First-principles data

CsRb2AuF4 [Imm2] | DFT-HSE06 (remark: without LO-TO splitting) | highest phonon wavenumber at q = 0 (without LO–TO splitting): 323 cm-1
Cd2SnO4 [C2/m] | DFT-r2SCAN | shortest interatomic distance involving Sn: 2.016 Å
KLi4NBr2 [R-3m] | DFT-HSE06 | theoretical smallest direct gap: 2.127 eV | direction-averaged hole mass mh (harmonic mean): 1.062 m_e | Voigt–Reuss–Hill shear modulus: 16.57 GPa | VRH Young's modulus: 42.04 GPa | C11: 48.76 GPa | C12: 23.68 GPa
Co8Al3C [P422] | DFT (LDA) | density of states N(E) averaged over approximately EF ± 0.4 eV: 1.268 states/eV per atom | degree of spin polarisation around EF: -50.41 % | largest local magnetic moment (spin contribution): 0.952 Bohr magnetons
HfTiGa2 [P4/mmm] | DFT (LDA) | enthalpy of formation: -0.5 eV/atom
beta-zirconium molybdate | evGW@r²SCAN | theoretical smallest direct gap: 5.330 eV
Na2Cu2SSe [Amm2] | DFT-r2SCAN | volume per atom: 23 Å³/atom
HfVP [P-62m] | PBEsol+SOC | density of states N(E) averaged over approximately EF ± 0.2 eV: 0.929 states/eV per atom | largest local magnetic moment (spin contribution): 0.687 Bohr magnetons | maximum absolute m_orb over all atomic sites: 0.029 Bohr magnetons
Cd2HgBe2S5 [R3m] | DFT-HSE06 | volume per atom: 21 Å³/atom
A15 V3Au [Pm-3n] | PBEsol+DMFT | long-time d-shell moment in the paramagnet (maximum over sites): 0.531 Bohr magnetons | largest unscreened (instantaneous) d-shell local moment: 1.991 Bohr magnetons | quasiparticle mass renormalization: 1.517
C49 HfSi2 [Cmcm] | DFT-r2SCAN | longest Hf bond length in the first coordination shell: 2.952 Å
InAl4As3Bi2 [Imm2], on the lattice of InAl4As3Sb2 | DFT-r2SCAN | mean distance to the closest neighbouring atom: 2.551 Å | average Bi-site bond length (4 nearest neighbors): 2.672 Å
CASN [P21] | DFT-PBEsol | volume per atom: 12 Å³/atom
Ba4SnSiO8 [Pm] | MACE-MPA-0 (machine-learned potential) | enthalpy of formation: -2.7 eV/atom
L12 TiPd3 [Pm-3m], -2% biaxial strain in the (001) plane | DFT-r2SCAN | mass per unit volume: 10.54 g cm⁻³ | mean distance to the closest neighbouring atom: 2.698 Å | smallest first-neighbour distance of titanium: 2.698 Å | longest Ti bond length in the first coordination shell: 2.755 Å | out-of-plane strain ε⊥ for the (001) orientation: 2.125 %
Ca3MgO4 [Cmmm], +0.8% uniaxial strain along [001] | DFT-r2SCAN | minimum optical phonon frequency ω_min at the Γ point (imaginary modes negative): 122.1 cm-1 | orientationally averaged electronic relative permittivity εr,∞: 3.478 | direction-averaged n(0): 1.865
Fe2Zn2OTe3 [C222] | DFT-PBEsol | polycrystalline transverse sound velocity: 1.563 km s⁻¹ | Debye temperature derived from elastic moduli: 190.0 K
NbWSe3Te [P3m1] | rVV10 | minimum optical phonon frequency ω_min at the Γ point (imaginary modes negative): 19.31 cm-1
YLuO2H2 [P-4m2] | DD-RSH-CAM | theoretical smallest direct gap: 6.333 eV
ZnSc2SnN4 [I-4] | MACE-MPA-0 (machine-learned potential) (remark: without LO-TO splitting) | highest phonon wavenumber at q = 0 (without LO–TO splitting): 567 cm-1
magnesium germanide [P4/nmm] | DFT-r2SCAN | mass per unit volume: 3.320 g cm⁻³ | mean distance to the closest neighbouring atom: 2.697 Å | unit-cell parameter a: 4.188 Å | unit-cell parameter c: 6.914 Å | shortest interatomic distance involving Mg: 2.674 Å [lab value: Mg2Ge (antifluorite, Fm-3m): density 3.08 g/cm³]
Ta3B2 [P4/mbm] | DFT-PBEsol | bulk resistivity at room temperature: 9 μΩ cm
ordered Mg0.5Cd0.5S [P-4m2], -3.6% biaxial strain in the (001) plane, other dimensions held | PBEsol+D3(BJ) | E_strain: 27.16 meV per atom | mean in-plane stress σ∥ (positive = tensile): -5.625 GPa
Mg2ScPd3 [P4/mmm], -1.5% uniaxial strain along [110] | DFT-r2SCAN | unit-cell parameter a: 3.231 Å | unit-cell parameter c: 9.431 Å | mass per unit volume: 6.966 g cm⁻³ | mean distance to the closest neighbouring atom: 2.748 Å | smallest first-neighbour distance of scandium: 2.775 Å | longest Sc bond length in the first coordination shell: 2.808 Å